According to r²SCAN, the hafnium tin oxide HfSn3O8 (space group Pmmm) has a formation energy of -2.40 eV per atom.
At the PBE+U level, the potassium calcium nickel fluoride K2CaNiF6 (space group P4/mmm) shows a formation energy of -3.18 eV per atom.
At the rVV10 level, PbPt3S4Se4 (space group P2/m) shows a formation energy of -0.29 eV per atom.
At the DFT-LDA level, the Sc-Ti-V compound ScTi6V (space group P-6m2) shows a formation energy of 0.10 eV per atom.
According to GGA-PBE, the zirconium tantalum titanium silicide ZrTaTi2Si4 (space group Pmm2) (remark: doubtful: it includes the strain energy of another functional's geometry) has a formation energy of -0.45 eV per atom.
At the GGA-PBEsol level, Ga2ZnSnO6 (space group P-6m2) shows a formation energy of -1.44 eV per atom.
According to GGA-PBE, the calcium strontium tin oxide CaSrSn2O6 (space group P4/mmm) has a formation energy of -2.12 eV per atom.
According to SCAN, the Ta-Al compound Ta3Al5 (space group Pmmm) (remark: doubtful: it includes the strain energy of another functional's geometry) has a formation energy of -0.26 eV per atom.
According to PET-OMat-S (machine-learned potential), Mg2HgSeTe2 (space group I-4m2) has a formation energy of -0.74 eV per atom.
At the GGA-PBEsol level, Pt2Co2SiGe (space group P3m1) shows a formation energy of -0.35 eV per atom.
At the PET-OMat-S (machine-learned potential) level, Hf2SiN4 (space group Cc) shows a formation energy of -1.39 eV per atom.
According to LAK, the Cu-Hg compound CuHg3 (space group Pm-3m) has a formation energy of 0.48 eV per atom.